Computed values

With optPBE-vdW, we obtain for ZnLa2MnO6 in R-3 a max. atomic spin moment m_s of 2.700 μB. Calculations on Mn2RhSe4 in C2/m (spins up-up-down) with GGA-PBEsol yield a max. atomic spin moment m_s of 2.871 μB, an E − E(FM start) of 14.00 meV per Mn atom, an electronic density of states near the Fermi level (within about 0.4 eV) of 0.696 states/eV per atom and a near-E_F spin polarization of -8.86 %. With r2SCAN meta-GGA, we obtain for BaAg2MnO4 in I222 a max. atomic spin moment m_s of 2.708 μB. Calculations on BaCr2O5 in Pmmn (+4.5% uniaxial strain along [001]) with r2SCAN+rVV10 (remark: doubtful: the result may have an error that comes from the set-up or the analysis) yield a max. atomic spin moment m_s of 1.593 μB. With HSEsol, we obtain for CsUAuTe3 in Cmcm (+2.4% biaxial strain in the (010) plane) a max. atomic spin moment m_s of 2.063 μB. Calculations on V4Cd5O12 in C2/c (on the lattice of V4Mn5O12) with HSE06 hybrid DFT yield a max. atomic spin moment m_s of 1.613 μB. Calculations on CeMnCuGe2 in I-4m2 with DFT-LDA yield a max. atomic spin moment m_s of 2.736 μB. Calculations on GdY3Cu2O8 in Amm2 (-2% uniaxial strain along [010]) with r2SCAN meta-GGA yield a max. atomic spin moment m_s of 6.905 μB, a strain energy per atom of 5.778 meV per atom and a tension-positive uniaxial stress of -7.478 GPa.